Computed values

formula  space group  functional  real part of the dielectric function at 633 nm  dielectric loss factor ε″ at 633 nm wavelength
ZnAl4  I4/m  r2SCAN meta-GGA  -45  42
Ba2AuSn2  C2/m  r2SCAN meta-GGA  5.5  15
ZrPd15Sn4  P4/mmm  r2SCAN meta-GGA  -6.3  35
Ni8Ge2Sb  C2/m  r2SCAN meta-GGA  -3.7  16
NbMn  Pm-3m  r2SCAN meta-GGA  19  49
Y2Pt2Al  C2/c  r2SCAN meta-GGA  -5.3  15
SrIr2In5  Immm  r2SCAN meta-GGA  -3.5  20
Mg6Ag10Ga  P-31m  r2SCAN meta-GGA  -16  12
Ti2Pd2In  P4_2/mnm  r2SCAN meta-GGA  -3.9  26
LaScMgGe2  I-4m2  r2SCAN meta-GGA  2.9  18
LaZn3Ge2  C2/m  r2SCAN meta-GGA  -0.23  25
Mg3NiIr2In3  P-62m  r2SCAN meta-GGA  -7.9  15
HfCu2Ga3  Cmmm  r2SCAN meta-GGA  4.3  23
GaRh5S8  F-43m  r2SCAN meta-GGA  8.4  17
Mg2GaSn3  P4/mmm  r2SCAN meta-GGA  -30  23
SrAgSi3  I4mm  r2SCAN meta-GGA  2.6  19